[r2SCAN+rVV10 with HSE06 band edges] AlGaN2(010) [Pmc21] [wurtzite (10-10)] covered by Mo3Te4(10-11) [R-3] (remark: this method failed a lab check: a barrier's change between two metals on one substrate): electron injection barrier = 2.63 eV, hole injection barrier = 1.76 eV
[r2SCAN+rVV10] Bi4Se3(0001) [R-3m]/ZrSi2(010) [Cmcm] interface, coincidence cell 3: work of separation = 1.90 J/m², d_min (film–substrate) = 2.63 Å, junction contact potential = 1.74 eV